DFT results

When hexagonal Y3RhGa3Sn2 in P-62m is calculated with DFT (r2SCAN), the Bader partial charge averaged over Y sites is 1.59 e, the Bader partial charge averaged over Rh sites is -1.32 e, the Bader partial charge averaged over Ga sites is -0.19 e and the Bader partial charge averaged over Sn sites is -1.45 e.
We ran DFT (r2SCAN) on tetragonal TaNb2VN in P4/mmm and found that its imaginary part of the interband dielectric function at 0.5 eV is 50, its imaginary part of the interband dielectric function at 0.75 eV is 52, its imaginary part of the interband dielectric function at 1 eV is 49, its imaginary part of the interband dielectric function at 1.25 eV is 39, its imaginary part of the interband dielectric function at 1.5 eV is 29 and its imaginary part of the interband dielectric function at 2 eV is 27.
We ran hybrid DFT (HSE06) on triclinic Ti3Se5 in P-1 and found that its calculated smallest valence-to-conduction band separation at the same k-point is 0.48 eV.
We ran DFT (r2SCAN) on tetragonal Y2TiPt3Ga4 in P-4m2 and found that its bare Drude plasma energy is 4.19 eV, its smallest principal Drude plasma energy ħω_p is 3.10 eV, its lowest-energy plasmon is 14.67 eV, its localized surface plasmon resonance quality factor −ε1/ε2 at 633 nm is 0.29, its solar absorptance at zero transmittance is 40 % and its luminous transmittance of a 10 nm thick film is 31 %.
When monoclinic BaPbMgTe3 in P2_1/m is calculated with r²SCAN+rVV10, the Bader partial charge averaged over Ba sites is 1.42 e, the Bader partial charge averaged over Pb sites is 0.76 e, the Bader partial charge averaged over Mg sites is 1.60 e and the Bader partial charge averaged over Te sites is -1.26 e.
When C15H26O3S in P1 is calculated with r²SCAN+rVV10, the first-order pressure coefficient of the electronic gap is 24.9 meV/GPa, the calculated ∂Eg/∂(ln V) is -0.29 eV, the calculated volume deformation potential of the minimum direct band gap is -0.18 eV and the bulk modulus B is 11.5 GPa.
We ran DFT (r2SCAN) on orthorhombic Ti4GaN2 in Cmcm and found that its average Bader volume per Ti atom is 10.2 Å3, its average Bader volume per Ga atom is 21.8 Å3 and its average Bader volume per N atom is 11.9 Å3.
When tetragonal LaBiO2Br2 in P4mm is calculated with r²SCAN shifted to the HSE06 gap + SOC, the refractive index in the long-wavelength limit is 2.33, the electronic part of the relative permittivity (εel) is 5.44, the real refractive index (589 nm) is 2.46, the long-wavelength Δn is 0.141, the refractive-index anisotropy at 589 nm is 0.169 and the Abbe number is 13.
We ran DFT (r2SCAN) on monoclinic Ti3Te2Se2 in C2/m and found that its magnetisation μ0M is 0.072 T and its spin polarization P at the Fermi energy is -19 %.
We ran DFT (r2SCAN) on orthorhombic CrMn3N in Pmn2_1 and found that its number of 3d electrons per chromium atom in filled states is 5.0, its Cr 3d-band center vs. EF (occupied states) is -2.34 eV, its number of 3d electrons per manganese atom in filled states is 5.5, its Mn 3d-band center vs. EF (occupied states) is -3.29 eV, its number of 2p electrons per nitrogen atom in filled states is 4.4 and its N 2p-band center vs. EF (occupied states) is -6.09 eV.
When tetragonal LaPtAlGe2 in I4mm is calculated with DFT (r2SCAN), the energy width ΔE of the hyperbolic window is 0.00 eV and the ⟨ε2^inter⟩ (800–2500 nm) is 24.
When BaTeO3 in Pnma is calculated with r²SCAN shifted to the HSE06 gap, the photon energy at which the direct absorption coefficient reaches 1 μm⁻¹ is 4.98 eV, the calculated energy difference ΔE (absorption onset minus band gap) is 0.25 eV, the photon energy at which the direct absorption coefficient reaches 10 μm⁻¹ is 5.21 eV, the coefficient of direct absorption for 589 nm light is 0.00 per μm and the theoretical maximum power conversion efficiency of a 0.5 μm thick solar cell from direct absorption is 0.0 %.
When CaV2F12 in P-1 is calculated with r²SCAN+rVV10, the energy above hull (E_hull) is 0.0 meV/atom, the energy of cohesion is 4.75 eV per atom and the volumetric mass density is 3.10 g/cm3.
We ran r²SCAN shifted to the HSE06 gap on monoclinic NH4YbP2O7 in P2_1/c and found that its refractive index at 589 nm in a direction 22° from the a axis is 1.51, its index of refraction along b at a wavelength of 589 nm is 1.52 and its n at 589 nm along the indicatrix axis 36° from the crystallographic c axis is 1.53.
When monoclinic Hf2Ti4Sn3N3 in C2/c is calculated with DFT (r2SCAN), the number of 5d electrons per hafnium atom in filled states is 2.8, the Hf 5d-band center vs. EF (occupied states) is -3.59 eV, the number of 3d electrons per titanium atom in filled states is 2.8, the Ti 3d-band center vs. EF (occupied states) is -2.53 eV, the number of 5s electrons per tin atom in filled states is 1.4 and the Sn 5s-band center vs. EF (occupied states) is -8.13 eV.
When orthorhombic Y4TiSi2O9F6 in Cmcm is calculated with DFT (r2SCAN), the number of 4d electrons per yttrium atom in filled states is 1.0, the band center ε_4d − E_VBM of occupied Y states is -3.50 eV, the number of 3d electrons per titanium atom in filled states is 1.9, the band center ε_3d − E_VBM of occupied Ti states is -3.39 eV, the number of 3p electrons per silicon atom in filled states is 0.9 and the band center ε_3p − E_VBM of occupied Si states is -3.83 eV.
When orthorhombic BaMgBi3 in Pbcm is calculated with r²SCAN+rVV10, the shortest Mg–Bi distance is 2.93 Å, the dNN(Bi–Bi) is 3.07 Å and the shortest Ba–Bi distance is 3.51 Å.
When cubic AuTi2S4 in Fd-3m is calculated with DFT (r2SCAN), the lightness (L*) is 67, the color coordinate a* is 2, the CIELAB b* is -4 and the chroma in the CIE L*a*b* colour space is 4.
We ran DFT (r2SCAN) on monoclinic ytterbium orthoniobate in C2/c and found that its modulus of the Yb atomic spin moment with SO coupling is 0.87 μB and its spin contribution to the total magnetic moment with SOC is 0.92 μB per formula unit.
When hexagonal Ti4GaAlC2 in P-6m2 is calculated with DFT (r2SCAN), the shear modulus is 122 GPa, the Young's modulus is 287 GPa, the Poisson's ratio is 0.18, the volumetric mass density is 4.72 g/cm3, the bulk modulus B is 148 GPa and the universal elastic anisotropy index is 0.02.
When Na2MnCrSe4 in P2/m is calculated with DFT (r2SCAN), the magnetisation μ0M is 0.48 T and the spin polarization P at the Fermi energy is 100 %.
When rock-salt BaTe in Fm-3m is calculated with hybrid DFT (HSE06), the calculated bandgap energy is 2.30 eV.
When orthorhombic PbMn2OsO8 in Cmmm is calculated with r²SCAN+U, the shortest Os–O distance is 1.87 Å, the shortest Mn–O distance is 1.90 Å and the shortest Pb–O distance is 2.09 Å.
We ran DFT (r2SCAN) on CaIrPtSi2 in I-4m2 and found that its imaginary part of the interband dielectric function at 3 eV is 11 and its imaginary part of the interband dielectric function at 5 eV is 7.3.